DFT results

At the DFT (r2SCAN) level, cubic intermetallic Ta2MoOs (space group Fm-3m, no. 225) shows a density of 16.60 g/cm³, a signed distance to the hull of all other phases (positive above) of -85 meV/atom, an E_coh of 7.87 eV atom⁻¹ and a density of states at the Fermi energy of 0.25 per eV per atom.